Computed values

BaAg2F6 (barium silver fluoride) in C2/c, monoclinic
functional: r²SCAN shifted to the HSE06 gap
refractive index at long wavelengths: 1.64
electronic permittivity: 2.69
refractive index at 589 nm: 1.71
birefringence at long wavelengths: 0.176
birefringence at 589 nm: 0.242
Abbe number: 7.4

intermetallic Ca2YCu9 in R-3m, rhombohedral
functional: DFT (r2SCAN)
width of hyperbolic range: 0.00 eV
mean interband ε2 from 800 to 2500 nm: 49